{"formula": "Ag₇Au₈As", "sg": "I4/mmm", "xc": "r²SCAN", "elastic shear modulus [GPa]": 24, "E-modulus [GPa]": 68}
{"formula": "La₃Th₂Si₃C", "sg": "P6₃/mcm", "case": "(303̄1) surface plane", "xc": "r²SCAN", "remark": "perhaps lowered by a distortion", "surface energy [J/m²]": 1.0}
{"formula": "Ag₂₄(CO₄)(AsO₄)₆(SO₄)", "sg": "R3", "xc": "HSE06", "calculated electronic band gap [eV]": 1.2}
{"formula": "AuGa₃As₂Te₂", "sg": "P4̄m2", "xc": "r²SCAN", "elastic shear modulus [GPa]": 28, "E-modulus [GPa]": 73}